Compound  Symmetry  System  Theory  Computed E_g^dir [eV]
ordered InP₀.₅As₀.₅  F4̄3m, No. 216  -1.6% biaxial strain in the (001) plane  HSE06@PBE  0.825